Simulation summary

PBE run on Ga2Al3Sb5 (#8), biaxially strained by -4.5% in the (001) plane, cell otherwise fixed finished: mean distance to the nearest neighbour = 2.604 Å, shortest distance from Sb to its first shell of neighbours = 2.597 Å, longest distance from Sb to its first shell of neighbours = 2.638 Å
PBE run on zinc blende gallium(III) nitride (#216) finished: theoretical smallest direct gap = 1.557 eV; vs measured: band gap 3.3 eV (cubic)